First-principles data

Within PBEsol on r2SCAN geometries, Zr_Al at the (0001) I1 stacking fault in aluminium nitride (AlN) (space group P63mc) (defect charge of +1) (remark: not checked against measurements) is found to have a dopant segregation energy at the site closest to the fault plane, taken from the side of the polar fault with the lower dopant energy, negative values meaning segregation is favored of 0.023 eV and a dopant segregation energy at the most favorable site near the fault, taken from the side of the polar fault with the lower dopant energy, negative values meaning segregation is favored of 0.017 eV.